First-principles data

r2SCAN meta-GGA predicts that hexagonal Cl3 N1 Pr4 S3 (21-30) in P63mc (terminated by Cl (out of SCl) over SCl (out of PrNSCl), a half-occupied layer of Pr, a half-occupied layer of Pr, SCl, a half-occupied layer of Pr, PrN (out of PrNSCl), S (out of SCl) and SCl, from the bulk band edges) (remark: 4f levels left out) has an IP of 6.05 eV.
HSE06 hybrid DFT gives monoclinic Ca1 H1 K3 O8 P2 (11-1) in C2/m (terminated by a half-occupied layer of K over O, from the bulk band edges) an IP of 5.86 eV.
HSE06 hybrid DFT predicts that the (100) surface of GeAs4S8 in F-43m (ending in As2S4 over Ge, from the bulk band edges) has an IP of 5.79 eV.
HSE06 hybrid DFT gives the (010) surface of orthorhombic rubidium calcium tribromide (RbCaBr3) in Pnma (terminated by Br over Ca, from the bulk band edges) an IP of 7.40 eV.